{"formula": "Ba5Mg4Ga", "sg": "P4/mmm", "xc": "HSE06", "calculated band gap [eV]": 0.0}
{"formula": "NiSi2", "sg": "Fm-3m, cubic", "case": "Mn replacing Si, 1 out of 16", "xc": "PBEsol+SOC", "electronic density of states near the Fermi level (within about 0.4 eV) [states/eV per atom]": 0.295, "total spin moment per cell [μB]": 3.991, "highest spin magnetic moment among all atomic sites [μB]": 3.297, "maximum magnitude of the site-projected orbital moment [μB]": 0.016}
{"formula": "Se2F", "sg": "P1, triclinic", "case": "Cl replacing Se (site 4 of 4), with 6.25% chlorine", "xc": "r2SCAN+D3(BJ)", "total spin moment per cell [μB]": 1, "highest spin magnetic moment among all atomic sites [μB]": 0.250}
{"formula": "Ti3TaGa2C2", "sg": "P3m1, trigonal", "case": "Cl replacing C (next to 6 Ti), 1 out of 8", "xc": "HSE06", "electronic density of states near the Fermi level (within about 0.4 eV) [states/eV per atom]": 0.275}
{"formula": "Mg3Y3Pd2Au", "case": "slab model of the (10-10) surface, approximately 13 Å thick, indexed in the unit cell of the ordered structure", "xc": "PBEsol", "work function [eV]": 3.3}
{"formula": "Au2Ag3", "sg": "I4/mmm, tetragonal", "case": "In replacing Ag (next to 8 Ag and 4 Au), 1 out of 15", "xc": "HSE06", "remark": "doubtful", "ΔE_sub [eV]": -0.4}
{"formula": "H6NC2OCl", "sg": "P21/m, monoclinic", "xc": "r2SCAN+D3(BJ)", "a [Å]": 5.821, "b-axis length [Å]": 6.135, "length of lattice vector c [Å]": 6.220}
{"formula": "MgLa4Zn", "sg": "P4/mmm", "xc": "rev-vdW-DF2", "electronic density of states near the Fermi level (within about 0.4 eV) [states/eV per atom]": 1.191}
{"formula": "(001)-oriented PbO2 surface", "sg": "Pnma, orthorhombic", "case": "film 11.3 angstroms in thickness", "xc": "r2SCAN", "electron affinity (EA) [eV]": 7.5}
{"formula": "Sr2MgIn2", "sg": "P4/mbm", "xc": "AM05", "electronic density of states near the Fermi level (within about 0.4 eV) [states/eV per atom]": 0.798}
{"formula": "ZrSnPtS6", "sg": "P3m1, trigonal", "case": "Sb replacing S (site 2 of 6), 1 out of 24", "xc": "r2SCAN+D3(BJ)-ATM", "calculated E_LUMO − E_HOMO [eV]": 0.000}
{"formula": "1T-SiTe2", "sg": "P-3m1, trigonal", "case": "Na replacing Si, 1 out of 9", "xc": "r2SCAN+rVV10", "ΔE_sub [eV]": -0.1}
{"formula": "Cu4Ge2SeS5", "sg": "P1, triclinic", "xc": "r2SCAN", "remark": "doubtful", "harmonic mean of the directional hole effective masses [m₀]": 0.419}
{"formula": "In5N2P2Sb", "sg": "I-4m2, tetragonal", "xc": "PBEsol", "stiffness matrix element C44 [GPa]": 27.40, "ν (Hill average)": 0.347, "v_L (polycrystal) [km/s]": 4.351, "S-wave velocity of the polycrystalline material [km/s]": 2.108, "Debye temperature (elastic) [K]": 249.9}
{"formula": "La2Pt3InSi4", "sg": "P-4m2, tetragonal", "case": "neutral antisite Pt on the Si sublattice (site 2 of 3), simulation box of 30 atoms", "xc": "r2SCAN+D3(BJ)", "electronic density of states near the Fermi level (within about 0.4 eV) [states/eV per atom]": 0.315}
{"formula": "(110)-oriented LaYAgZn surface", "sg": "P4mm, tetragonal", "case": "film 5.1 angstroms in thickness", "xc": "EV93", "electronic density of states near the Fermi level (within about 0.2 eV) [states/eV per atom]": 1.391}